Calculated properties

Hg$_{4}$Mg$_{2}$PuCe [R-3m] / DFT-r2SCAN / NN Mg–Hg separation: 3.10 Å / NN Pu–Hg separation: 3.11 Å / NN Ce–Hg separation: 3.17 Å